According to r2SCAN meta-GGA, substitutional Sb on Si sites at the MoSi2(110)/TiN(111) interface (tetragonal MoSi2, Ti-terminated TiN) (1 solute per 0.71 nm², 4:9 surface unit cell match, twist angle 0.1°, TiN strain 0.9% and 0.6%) (remark: not checked against measurements; an idealized interface, with no sites tried inside the TiN; the conductor would break within itself first) has an E_seg^surf for solute left on TiN after separation (reference: substitutional site in bulk MoSi2, negative if bound) of -3.21 eV.